MnRuNiGa (F-43m), neutral Mn-on-Ga antisite, 32-atom cell; r2SCAN meta-GGA; density of states within about 0.4 eV of the Fermi level: 0.567 states/eV per atom; spin polarisation near the Fermi level: 66.84 %; net spin moment of the cell: 36.92 μB; largest spin moment on one atom: 3.647 μB
Ni11HfP (C2/m), neutral Ni vacancy (next to 8 Ni and 2 P), 26-atom simulation cell, with respect to the elemental phases; HSE06 hybrid DFT (remark: doubtful: it includes the strain energy of another functional's geometry); formation energy: 0.39 eV
Sc6Sb5Se (C2/m); PET-OMAD-S (machine-learned potential); shear modulus (Hill average): 39.39 GPa; Young's modulus (Hill average): 99.26 GPa; Poisson's ratio (Hill average): 0.260; longitudinal speed of sound in a polycrystal: 4.655 km/s; transverse speed of sound in a polycrystal: 2.652 km/s; elastic Debye temperature: 305.7 K
V2Pd3Au3 (Fmmm); DFT-LDA; net magnetic moment: 0.65 μB/atom
SnGe3PbC5 (R3m); r²SCAN+rVV10; formation energy: 0.88 eV/atom
GaCuBr4 (I-4), Br-site Cl, 1 out of 20; HSE03; calculated widest gap near the Fermi level: 3.280 eV; calculated gap between filled and empty levels: 3.280 eV
SrSnO3 (P21/m), neutral H interstitial, 30-atom cell; r2SCAN meta-GGA; net spin moment of the cell: 1 μB; largest spin moment on one atom: 0.185 μB
Co6HfSi6 (P6/mmm); DFT (PBEsol); formation energy: -0.67 eV/atom
Al3ZnCo2(101) slab (P4/mmm), 10.9 Å thick film; r2SCAN meta-GGA; net magnetic moment: 0.23 μB/atom
SnPdSe3 (C2/m), Pd-site Al, 1 out of 6; HSE06 hybrid DFT; calculated widest gap near the Fermi level: 1.075 eV; calculated gap between filled and empty levels: 0.000 eV
AuTi3C (Pm-3m), C-site O, 1 out of 8; r²SCAN+rVV10 (remark: doubtful); substitution energy: -3.69 eV
ScLiK2Cl6(100) slab (I4/m), 6.9 Å thick film; r2SCAN meta-GGA; surface energy: 0.25 J/m2
CdCu2SiS4 (Pmn2_1), Si-site vanadium, 1 out of 4; optB88-vdW; net spin moment of the cell: 1 μB; largest spin moment on one atom: 1.039 μB
Ni3Ag3Sn2 (Pmm2), neutral Sn vacancy (site 2 of 2), 32-atom cell; DFT-LDA; density of states within about 0.4 eV of the Fermi level: 0.669 states/eV per atom
NiPt9Mg2 (P4/mmm), neutral antisite Pt on the Mg sublattice, simulation box of 48 atoms; DFT (PBEsol); density of states within about 0.4 eV of the Fermi level: 1.026 states/eV per atom; spin polarisation near the Fermi level: -2.20 %; largest spin moment on one atom: 0.427 μB
Pd3Ir (I4/mmm), neutral Pd vacancy (site 1 of 2), simulation box of 32 atoms; HSE06 hybrid DFT; density of states within about 0.4 eV of the Fermi level: 0.946 states/eV per atom
Bi2Sb4S2Te7 (P3m1), neutral Bi vacancy (next to 6 Te), 45-atom cell, from the pure elements; mBEEF (remark: doubtful: it includes the strain energy of another functional's geometry); formation energy: 2.03 eV
RbKSe5 (Cm); rev-vdW-DF2; mean electron effective mass: 0.57 m_e
Mg9LaSc2 (C2/m), Ti substituting for Sc, 1 in 6; r2SCAN meta-GGA; density of states within about 0.4 eV of the Fermi level: 0.739 states/eV per atom; spin polarisation near the Fermi level: 7.04 %; net spin moment of the cell: 4.371 μB; largest spin moment on one atom: 1.998 μB
RuPdGa2 (Fm-3m), neutral Ga-on-Ru antisite, 32-atom cell, from the pure elements; PET-OMat-S (machine-learned potential); formation energy: 1.18 eV
CsK5S6 (Amm2); PET-OMAD-S (machine-learned potential); transverse speed of sound in a polycrystal: 2.056 km/s; elastic Debye temperature: 217.0 K
Ir2Hf2Ca (Fmmm); DFT (PBEsol); density of states within about 0.4 eV of the Fermi level: 0.600 states/eV per atom
LuCuPbSe3 (Cmcm), Cd substituting for Lu, 1 in 6; r2SCAN meta-GGA; substitution energy: 4.42 eV
Ga3NiMg2(010) slab (Cmcm), 4.2 Å thick film; HSE12 (remark: doubtful: it includes the strain energy of another functional's geometry); surface energy: 1.19 J/m2